The reaction Al-O + H2 → Al-H + H-O of one molecule with one Al-O bond in HfAl2O5 (amorphous) (pre-reaction complex at one 1.8 Å bond chosen for its low TS energy, attacked Al coordinated by 4 O, leaving O by 3 Al at 120° and 131° to that bond) was studied in r2SCAN+rVV10 (remark: a learned potential made the glass; other bonds change too), where its partial charge of the attacked aluminum from Bader analysis equals 2.48 e, its Bader charge q(O) of the leaving atom equals -1.66 e, its partial charge (Bader) on the attacking H of the molecule equals -0.17 e and its transferred-H Bader charge equals 0.14 e.